First-principles data

compound  system  functional  result
gas-phase ligand exchange between SiBr4 and BCl3 to form SiBr3Cl and BBrCl2  -  ωB97X-D3(BJ)  Si-Cl distance (new bond in the first product) 2.02 Å; Si-Cl Mayer bond order (new bond in the first product) 1.26; Hirshfeld charge on the Si in the first product 0.28 e; B-Br distance (new bond in the second product) 1.90 Å; B-Br Mayer bond order (new bond in the second product) 1.34; Hirshfeld charge on the B in the second product 0.14 e
reaction intermediate of IrCl(CO)3(g) + Si2Cl6(g) → Ir(SiCl3)(CO)3(g) + SiCl4(g)  singlet state, reacting bonds present: old Ir–Cl and new Ir–Si only  ωB97X-D3(BJ)  Si-Cl distance (bond that the reaction forms) 3.42 Å; Si-Cl Mayer bond order (bond that the reaction forms) 0.04
the reactant complex of the gas-phase oxidative addition Rh(Me-amd)(CO)2 + SiH2Cl2 → Rh(Me-amd)(SiH2Cl)Cl(CO)2  singlet; Me-amd: N,N'-dimethylacetamidinate  ωB97X-D3(BJ)  Si-Cl distance (bond that the reaction breaks) 2.06 Å; Si-Cl Mayer bond order (bond that the reaction breaks) 1.10; Rh-Si distance (bond that the reaction forms) 3.57 Å; Rh-Si Mayer bond order (bond that the reaction forms) 0.03; Rh-Cl distance (bond that the reaction forms) 4.88 Å; Rh-Cl Mayer bond order (bond that the reaction forms) 0.00
the reactant complex of the gas-phase silylation MoCl4 + Si2Cl6 → Mo(SiCl3)Cl3 + SiCl4  triplet  ωB97X-D3(BJ)  Si-Cl distance (bond that the reaction forms) 3.89 Å; Si-Cl Mayer bond order (bond that the reaction forms) 0.00
bimolecular gas-phase addition step SiH2Cl2 + MoOCl3 → Mo(SiH2ClO)Cl4  -  ωB97X-D3(BJ)  Si-Cl distance (broken bond, in the product) 4.90 Å; Si-Cl Mayer bond order (broken bond, in the product) 0.00; Mo-Cl distance (new bond in the product) 2.24 Å; Mo-Cl Mayer bond order (new bond in the product) 1.13; Si-O distance (new bond in the product) 1.68 Å; Si-O Mayer bond order (new bond in the product) 0.93
the reactant complex of the gas-phase oxidative addition Rh(hfac)(CO) + SiH2Cl2 → Rh(SiH2Cl)(hfac)Cl(CO)  singlet; hfac: hexafluoroacetylacetonate  ωB97X-D3(BJ)  Si-Cl distance (bond that the reaction breaks) 2.10 Å; Si-Cl Mayer bond order (bond that the reaction breaks) 0.95; Rh-Si distance (bond that the reaction forms) 3.50 Å; Rh-Si Mayer bond order (bond that the reaction forms) 0.00; Rh-Cl distance (bond that the reaction forms) 2.38 Å; Rh-Cl Mayer bond order (bond that the reaction forms) 0.47
gas-phase addition MoO2(acac)2 + SiH2Cl2 → MoO(SiH2ClO)(acac)2Cl  acac: acetylacetonate  ωB97X-V  Si-Cl distance (broken bond, in the product) 3.62 Å; Si-Cl Mayer bond order (broken bond, in the product) 0.00; Mo-Cl distance (new bond in the product) 2.35 Å; Mo-Cl Mayer bond order (new bond in the product) 1.04; Si-O distance (new bond in the product) 1.65 Å; Si-O Mayer bond order (new bond in the product) 1.04
the reactant complex of the gas-phase ligand exchange ScCp2Cl + Si2H6 → ScHCp2 + SiH3SiH2Cl  singlet  ωB97X-D3(BJ)  Si-Cl distance (bond that the reaction forms) 3.17 Å; Si-Cl Mayer bond order (bond that the reaction forms) 0.06